Nb3O24Sc11 in P1 by DFT-r2SCAN (remark: signs depend on the cell's orientation) => electronic EO coefficient r22^el 0.13 pm/V, electronic EO coefficient r23^el -0.09 pm/V, electronic EO coefficient r32^el 0.05 pm/V, electronic EO coefficient r12^el 0.01 pm/V, electronic EO coefficient r33^el 0.10 pm/V, electronic EO coefficient r43^el 0.06 pm/V
ordered ZnTe0.5Se0.5 in I-42d by r2SCAN and r2SCAN+rVV10 (remark: signs depend on the cell's orientation) => electronic EO coefficient r63^el 2.75 pm/V, electronic EO coefficient r41^el 2.74 pm/V
Se in C2221 by r2SCAN and r2SCAN+rVV10 (remark: signs depend on the cell's orientation) => electronic EO coefficient r63^el -3.26 pm/V, electronic EO coefficient r41^el -2.57 pm/V, electronic EO coefficient r52^el -2.17 pm/V
ZnScGaO4 in R3m by DFT-r2SCAN (remark: signs depend on the cell's orientation) => electronic EO coefficient r33^el 0.27 pm/V, electronic EO coefficient r22^el 0.26 pm/V, electronic EO coefficient r51^el 0.04 pm/V, electronic EO coefficient r13^el 0.03 pm/V
BiMg2AlO6 in R3 by DFT-r2SCAN (remark: signs depend on the cell's orientation) => electronic EO coefficient r13^el 0.11 pm/V, electronic EO coefficient r22^el 1.46 pm/V, electronic EO coefficient r11^el -1.24 pm/V, electronic EO coefficient r51^el 0.11 pm/V, electronic EO coefficient r33^el -1.75 pm/V, electronic EO coefficient r41^el 0.00 pm/V
AgAlIn4Se8 in P-42m by r2SCAN and r2SCAN+rVV10 (remark: signs depend on the cell's orientation) => electronic EO coefficient r41^el 3.29 pm/V, electronic EO coefficient r63^el 3.25 pm/V
CaSiAs2 in I-42d by DFT-r2SCAN (remark: signs depend on the cell's orientation) => electronic EO coefficient r63^el -1.38 pm/V, electronic EO coefficient r41^el -1.50 pm/V
LaSbSrTe in R3m by r2SCAN and r2SCAN+rVV10 (remark: signs depend on the cell's orientation) => electronic EO coefficient r33^el -0.76 pm/V, electronic EO coefficient r13^el 0.35 pm/V, electronic EO coefficient r51^el 0.41 pm/V, electronic EO coefficient r22^el -1.04 pm/V
Pb3Zn3WO6(PO4)2 in P321 by DFT-r2SCAN (remark: signs depend on the cell's orientation) => electronic EO coefficient r11^el 0.74 pm/V, electronic EO coefficient r41^el 0.00 pm/V
CCdFO3Rb in P-6c2 by DFT-r2SCAN (remark: signs depend on the cell's orientation) => electronic EO coefficient r22^el -1.53 pm/V
ordered SnSe0.25S0.75 in Pm by r2SCAN and r2SCAN+rVV10 (remark: signs depend on the cell's orientation) => electronic EO coefficient r33^el 0.35 pm/V, electronic EO coefficient r11^el -0.18 pm/V, electronic EO coefficient r62^el -0.29 pm/V, electronic EO coefficient r21^el -0.25 pm/V, electronic EO coefficient r13^el -0.06 pm/V, electronic EO coefficient r23^el -0.13 pm/V
ScTaO4 in Pnc2 by DFT-r2SCAN (remark: signs depend on the cell's orientation) => electronic EO coefficient r33^el 0.34 pm/V, electronic EO coefficient r42^el 0.51 pm/V, electronic EO coefficient r23^el 0.48 pm/V, electronic EO coefficient r13^el 0.34 pm/V, electronic EO coefficient r51^el 0.37 pm/V
InNb3O9 in P21 by DFT-r2SCAN (remark: signs depend on the cell's orientation) => electronic EO coefficient r22^el -0.74 pm/V, electronic EO coefficient r43^el -0.26 pm/V, electronic EO coefficient r12^el -0.06 pm/V, electronic EO coefficient r32^el -0.25 pm/V, electronic EO coefficient r61^el -0.06 pm/V, electronic EO coefficient r63^el -0.18 pm/V
GaS5ScSr2 in Cmc21 by DFT-r2SCAN (remark: signs depend on the cell's orientation) => electronic EO coefficient r42^el -0.72 pm/V, electronic EO coefficient r23^el -0.72 pm/V, electronic EO coefficient r13^el 0.90 pm/V, electronic EO coefficient r51^el 0.98 pm/V, electronic EO coefficient r33^el -0.38 pm/V
21R-SiC in R3m by DFT-r2SCAN (remark: signs depend on the cell's orientation) => electronic EO coefficient r33^el -0.96 pm/V, electronic EO coefficient r13^el 0.53 pm/V, electronic EO coefficient r51^el 0.52 pm/V, electronic EO coefficient r22^el -0.11 pm/V
CsErSiS4 in P212121 by r2SCAN and r2SCAN+rVV10 (remark: signs depend on the cell's orientation) => electronic EO coefficient r52^el 0.16 pm/V, electronic EO coefficient r63^el 0.13 pm/V, electronic EO coefficient r41^el 0.16 pm/V
Mg2O8Sn3 in P63mc by DFT-r2SCAN (remark: signs depend on the cell's orientation) => electronic EO coefficient r33^el 0.66 pm/V, electronic EO coefficient r13^el 0.00 pm/V, electronic EO coefficient r51^el 0.00 pm/V
AsB2P in I-42d by DFT-r2SCAN (remark: signs depend on the cell's orientation) => electronic EO coefficient r63^el -0.60 pm/V, electronic EO coefficient r41^el -0.60 pm/V
Ba2ScO3F in I4mm by DFT-r2SCAN (remark: signs depend on the cell's orientation) => electronic EO coefficient r33^el -0.52 pm/V, electronic EO coefficient r51^el -0.23 pm/V, electronic EO coefficient r13^el -0.22 pm/V
Ag2CdSiS4 in I-42m by DFT-r2SCAN (remark: signs depend on the cell's orientation) => electronic EO coefficient r41^el 0.80 pm/V, electronic EO coefficient r63^el 0.82 pm/V
AgAlSiTe4 in I-4 by r2SCAN and r2SCAN+rVV10 (remark: signs depend on the cell's orientation) => electronic EO coefficient r41^el -3.95 pm/V, electronic EO coefficient r63^el -3.96 pm/V, electronic EO coefficient r51^el 1.52 pm/V, electronic EO coefficient r13^el 1.53 pm/V
CdSnTe4Tl2 in I-42m by r2SCAN and r2SCAN+rVV10 (remark: signs depend on the cell's orientation) => electronic EO coefficient r41^el 2.40 pm/V, electronic EO coefficient r63^el 2.64 pm/V
Cu2MgS2Se2Si in Fmm2 by DFT-r2SCAN (remark: signs depend on the cell's orientation) => electronic EO coefficient r51^el 0.36 pm/V, electronic EO coefficient r42^el -0.57 pm/V, electronic EO coefficient r33^el -0.72 pm/V, electronic EO coefficient r23^el -0.61 pm/V, electronic EO coefficient r13^el 0.40 pm/V
Ag2F2SSeSr2 in P4mm by DFT-r2SCAN (remark: signs depend on the cell's orientation) => electronic EO coefficient r33^el -0.15 pm/V, electronic EO coefficient r13^el -0.19 pm/V, electronic EO coefficient r51^el -0.24 pm/V